Simulation summary

crystal; case; functional; remark; ionisation energy from the bulk band edge (face with the higher vacuum level) [eV]; bulk-referenced IP of the surface with the lower vacuum energy [eV]
slab model of the monoclinic HfO₂ (110) surface (P21/c, free-standing, 3 cation layers); bare; r²SCAN+rVV10; "the same calculation in HSE06 missed its lab check; it may have no barrier to the lower form; only metastable; the k-mesh can miss a band edge"; 6.13; 6.02